Computed values

rev-vdW-DF2 run on B2NP (space group P-6m2) finished: min. optical phonon freq. at Γ (imag. as negative) = -224.0 cm-1